AgCuNiPt (#47) by WC -> electronic DOS in a window of about ±0.2 eV centered on the Fermi energy 0.702 states/eV per atom, average Fermi velocity 3.888 10⁵ m/s
ordered CdSe0.75Te0.25 (#166) by TPSS -> computed E_gap 0.0 eV
AlBaHSi (#156), +0.5% (0001) biaxial strain by PET-MAD-S 1.6 (machine-learned potential) -> E_strained − E_unstrained 0.403 meV atom⁻¹, ⟨σ_∥⟩ (tension positive) 0.610 GPa
γ′-Ni3Al (Pm-3m), +2.4% uniaxial strain along [001], other dimensions held by MEAM (force field) -> E_strained − E_unstrained 5.079 meV atom⁻¹, axial stress under uniaxial loading (tensile positive) 5.825 GPa